First-principles data

compound; symmetry; functional; bulk modulus [GPa]
Nb2RuB2; P4/mnc; GGA-PBEsol; 289
Cs2Li2TiO4; P-1; r²SCAN; 40
DyCl3; C2/m; r²SCAN; 9
Ge2Te3; P-31m; r2SCAN+D4; 29
n = 3 Ruddlesden-Popper Ca4Ti3O10; -; r2SCAN+rVV10; 172
CrB-type YSi; Cmcm; r2SCAN+rVV10; 95
ZnV3O8; Iba2; r2SCAN+U; 121
Y2NiGe6; Amm2; r²SCAN; 90
PdCu5Ga2; Pbam; r²SCAN; 155
In4Te3S; P63mc; r2SCAN+rVV10; 25
Ag2CuRuO4; P2/m; r2SCAN+U; 126
V6SiAs; Pm-3; r²SCAN; 207